- Mg3PtAu2(101) [P4/mmm, No. 123], 9.1-Å-thick slab: BLYP density of states N(E) averaged over approximately EF ± 0.2 eV 0.346 states/eV per atom
- LaAg2SnGe(100) [I4mm, No. 107], 6.6-Å-thick slab: DFT-r2SCAN vacuum work function 3.78 eV
- NbFeB4 [P6/mmm, No. 191], iron-site ruthenium, substituted fraction x = 1/4: DFT-PBEsol substitution energy 0.99 eV
- ordered W0.6Mo0.4Ge0.2Si1.8 [Fmm2, No. 42], neutral tungsten vacancy defect (next to 10 Si), 45-atom supercell: BEEF-vdW density of states N(E) averaged over approximately EF ± 0.4 eV 0.143 states/eV per atom
- Mg3Au2Ag2(0001) [R-3m, No. 166], 13.4-Å-thick slab: DFT-PBEsol surface energy 1.05 J m⁻²
- Zr2TiNi4Sb4 [I-42m, No. 121], neutral titanium-on-zirconium antisite, 33-atom supercell: DFT-r2SCAN average outward displacement of the defect's nearest neighbors -0.060 Å, largest displacement magnitude among host-lattice atoms 0.068 Å
- HfZr3NbN5(010) [Imm2, No. 44], 4.5-Å-thick slab: DFT (LDA) vacuum work function 3.08 eV
- Sc6Ir3RhSn2 [I4mm, No. 107]: DFT-r2SCAN calculated bandgap energy 0.00 eV
- Y4Ir4Ga [C2/m, No. 12], neutral yttrium vacancy defect (7-fold site), 27-atom supercell, referenced to the pure elements: r2SCAN+SOC (remark: doubtful: it includes the strain energy of another functional's geometry) energy of formation 3.97 eV
- YScN2 [C2/m, No. 12], neutral scandium self-interstitial, 32-atom supercell: DFT-PBEsol calculated widest gap in the density of states around EF 0.488 eV, calculated energy gap between occupied and unoccupied states 0.000 eV
- ordered Hf2.5Zr0.5Co2(110) [P4/mmm, No. 123], 8.9-Å-thick slab: PET-OMat-S (machine-learned potential) surface energy 1.46 J m⁻²
- lutetium oxyselenide [P-3m1, No. 164]: HSE12 calculated minimum direct energy gap 3.446 eV